First-principles data

Within HSE06 on r2SCAN geometries, Cd-doped GaP (F-43m, 6.25% of Ga sites substituted, 1.5×10²¹ cm⁻³) (periodic dopants in charge state q = 0, undoped lattice parameters from r2SCAN, w/o SOC) (remark: not checked against measurements) is found to have a shift of the valence band maximum on doping, referenced to the host atomic cores of 0.195 eV, a band-unfolding weight of the VBM state of 91 %, a Cd character at the top of the valence band of 4.4 %, a host-core-aligned shift of the conduction band minimum (CBM) with doping of 0.109 eV, a retained spectral weight at the conduction band minimum (CBM) of 96 % and a cadmium character of the conduction band edge of 2.5 %.
Within r2SCAN on r2SCAN+rVV10 geometries, 2H-MoTe2 (P63/mmc) with a substitutional Sn_Mo density of 5.4×10²⁰ cm⁻³ (4.17% of the Mo sublattice) (layered bulk crystal, periodic neutral dopants, pristine r2SCAN+rVV10 cell, no SOC) (remark: not checked against measurements) is found to have a shift of the valence band maximum on doping, referenced to the host atomic cores of -0.112 eV, a band-unfolding weight of the VBM state of 72 %, a Sn character at the top of the valence band of 2.2 %, a spin splitting at the top of the valence band (E_minority − E_majority) of 0.044 eV, a host-core-aligned shift of the conduction band minimum (CBM) with doping of 0.039 eV and a retained spectral weight at the conduction band minimum (CBM) of 66 %.
cubic SrTiO3 (Pm-3m) with Mo at 3.7% of the Ti positions and a dopant density of 6.2 × 10²⁰ /cm³ (periodic array of neutral dopants, at the undoped r2SCAN lattice, site symmetry 4/mmm, no spin-orbit coupling) was studied in TASK on r2SCAN geometries (remark: not checked against measurements; another form is close in energy, and other methods may prefer it), where its shift of the valence band maximum on doping, referenced to the host atomic cores equals -0.030 eV, its band-unfolding weight of the VBM state equals 100 %, its Mo character at the top of the valence band equals 0.0 % and its spin splitting at the top of the valence band (E_minority − E_majority) equals -0.002 eV.
InN:Si (P6₃mc) with [Si] = 8.9×10²⁰ cm⁻³ (2.78% of In sites) (periodic dopants in charge state q = 0, undoped lattice parameters from r2SCAN, w/o SOC) was studied in DFT (r2SCAN) (remark: not checked against measurements), where its shift of the valence band maximum on doping, referenced to the host atomic cores equals -0.031 eV, its band-unfolding weight of the VBM state equals 89 % and its Si character at the top of the valence band equals 0.2 %.
Within HSE06 on r2SCAN geometries, InP (F-43m) with Y on 3.12% of the In sites (6.1×10²⁰ cm⁻³) (periodic array of neutral dopants, at the undoped r2SCAN+rVV10 lattice, no spin-orbit coupling) (remark: not checked against measurements) is found to have a shift of the valence band maximum on doping, referenced to the host atomic cores of -0.062 eV, a band-unfolding weight of the VBM state of 97 %, an Y character at the top of the valence band of 1.9 %, a host-core-aligned shift of the conduction band minimum (CBM) with doping of 0.055 eV, a retained spectral weight at the conduction band minimum (CBM) of 95 % and an yttrium character of the conduction band edge of 0.3 %.
Si-substituted diamond (Fd-3m, Si/(Si+C) = 0.781%, Si content 1.4×10²¹ cm⁻³) (periodic dopants in charge state q = 0, undoped lattice parameters from r2SCAN, w/o SOC) was studied in LAK on r2SCAN geometries (remark: not checked against measurements), where its shift of the valence band maximum on doping, referenced to the host atomic cores equals 0.077 eV, its band-unfolding weight of the VBM state equals 96 %, its Si character at the top of the valence band equals 2.2 %, its host-core-aligned shift of the conduction band minimum (CBM) with doping equals -0.025 eV, its retained spectral weight at the conduction band minimum (CBM) equals 98 % and its silicon character of the conduction band edge equals 2.6 %.
P-4m2 GaAlAs2 doped with 1.4×10²¹ cm⁻³ Zn (12.5% of the Ga sites) (chemically ordered alloy, periodic neutral impurities, r2SCAN lattice of the undoped host, spin-orbit coupling neglected) was studied in HSE06 on r2SCAN geometries (remark: not checked against measurements), where its shift of the valence band maximum on doping, referenced to the host atomic cores equals 0.138 eV, its band-unfolding weight of the VBM state equals 97 %, its Zn character at the top of the valence band equals 3.0 %, its host-core-aligned shift of the conduction band minimum (CBM) with doping equals 0.166 eV, its retained spectral weight at the conduction band minimum (CBM) equals 96 % and its zinc character of the conduction band edge equals 3.2 %.
Within DFT (r2SCAN), Pb-substituted β-Ga2O3 (C2/m, Pb on Ga sites, Pb/(Pb+Ga) = 4.17 at.%, 1.6×10²¹ cm⁻³) (r2SCAN cell dimensions of the dopant-free crystal, periodic neutral dopants on 6-coordinate sites with O ligands, local point group m, spin-orbit effects excluded) (remark: not checked against measurements; another form is close in energy, and other methods may prefer it; its carriers are neither clearly free nor bound) is found to have a shift of the valence band maximum on doping, referenced to the host atomic cores of -0.015 eV, a band-unfolding weight of the VBM state of 91 %, a Pb character at the top of the valence band of 0.3 % and a spin splitting at the top of the valence band (E_minority − E_majority) of 0.032 eV.
4H-SiC (P63mc) with In on 0.781% of the C sites (3.8×10²⁰ cm⁻³) (periodic array of neutral dopants, site beside 4 Si (hexagonal), at the undoped r2SCAN lattice, site symmetry 3m, no spin-orbit coupling) was studied in DFT (r2SCAN) (remark: not checked against measurements; another form is close in energy, and other methods may prefer it), where its shift of the valence band maximum on doping, referenced to the host atomic cores equals -0.042 eV, its band-unfolding weight of the VBM state equals 88 %, its In character at the top of the valence band equals 0.2 %, its spin splitting at the top of the valence band (E_minority − E_majority) equals 0.003 eV, its host-core-aligned shift of the conduction band minimum (CBM) with doping equals 0.001 eV and its retained spectral weight at the conduction band minimum (CBM) equals 96 %.
Within TASK on r2SCAN geometries, GaAlAs2:S (P-4m2, [S] = 3.4×10²⁰ cm⁻³, 1.56% of As sites) (chemically ordered alloy, periodic neutral impurities, r2SCAN lattice of the undoped host, spin-orbit coupling neglected) (remark: not checked against measurements) is found to have a shift of the valence band maximum on doping, referenced to the host atomic cores of -0.027 eV, a band-unfolding weight of the VBM state of 98 %, a S character at the top of the valence band of 0.4 %, a host-core-aligned shift of the conduction band minimum (CBM) with doping of -0.054 eV, a retained spectral weight at the conduction band minimum (CBM) of 96 % and a sulfur character of the conduction band edge of 2.0 %.
Nb_Ti-doped cubic SrTiO3 (Pm-3m) at 6.25% Ti-site occupancy (1.0×10^21 cm^-3) (periodic dopants in charge state q = 0, undoped lattice parameters from r2SCAN, w/o SOC) was studied in DFT (r2SCAN) (remark: not checked against measurements; forms that distort the whole host were lower), where its shift of the valence band maximum on doping, referenced to the host atomic cores equals -0.070 eV, its band-unfolding weight of the VBM state equals 100 %, its Nb character at the top of the valence band equals 0.0 %, its host-core-aligned shift of the conduction band minimum (CBM) with doping equals 0.023 eV, its retained spectral weight at the conduction band minimum (CBM) equals 98 % and its niobium character of the conduction band edge equals 6.2 %.
P-4m2 InAlP2 doped with 1.4×10²¹ cm⁻³ Sn (12.5% of the Al sites) (chemically ordered alloy, periodic neutral impurities, r2SCAN lattice of the undoped host, spin-orbit coupling neglected) was studied in TASK on r2SCAN geometries (remark: not checked against measurements; its carriers are neither clearly free nor bound), where its shift of the valence band maximum on doping, referenced to the host atomic cores equals -0.040 eV, its band-unfolding weight of the VBM state equals 97 %, its Sn character at the top of the valence band equals 1.1 %, its spin splitting at the top of the valence band (E_minority − E_majority) equals 0.044 eV, its host-core-aligned shift of the conduction band minimum (CBM) with doping equals -0.071 eV and its retained spectral weight at the conduction band minimum (CBM) equals 98 %.